Computed values

BaCuN (space group P$\bar{1}$), neutral $\mathrm{O_{i}}$ defect, 36-atom cell, μ$_i$ = μ$_i$(pure element) by r2SCAN+D4 (remark: doubtful: it includes the strain energy of another functional's geometry) → energy of formation -2.30 eV